Simulation summary

double perovskite Ba2MgWO6 [Fm-3m]; PBEsol; elastic Debye temperature: 468.7 K